Calculations on a (111)-oriented surface of double perovskite Ba2CoMoO6 with r²SCAN yield an E_surf of 0.95 J m-2.

With r²SCAN, we obtain for CrInO3 [R-3] a density of 6.38 g/cm³, a formation energy ΔE_cp relative to the most competing phases of 49 meV atom⁻¹ and a cohesive energy of 4.98 eV per atom.

With HSE, we obtain for Ca2Sn3O8 [C2/m] a computed minimum direct band gap of 4.65 eV, a density of 5.21 g/cm³ and a formation energy ΔE_cp relative to the most competing phases of -3 meV atom⁻¹.

With r²SCAN, we obtain for a (11-20)-oriented surface of CrLu8O24Y7 [P-3m1] an E_surf of 1.28 J m-2.

With the study of a defect (r²SCAN, against HSE06's band edges), we obtain for a substitutional copper impurity at the magnesium site in olivine-type GeMg2S4 a defect formation energy at mid-gap under the most favorable growth conditions of 0.86 eV and a formation energy of the defect on its preferred site (Fermi level at midgap, most favourable chemical potentials) of 0.86 eV.

With HSE, we obtain for BaF8PbSr2 [R-3m] a computed minimum direct band gap of 6.46 eV and a computed band-gap energy (incl. SOC) of 5.86 eV.

Calculations on PPb2Pd3 [Cmc21] with r²SCAN yield a bulk elastic modulus of 100 GPa.

Calculations on As2Ge2Hf3Ni4 [Immm] (treated as non-magnetic) with r²SCAN+rVV10 yield a formation energy from the elements of -0.73 eV per atom.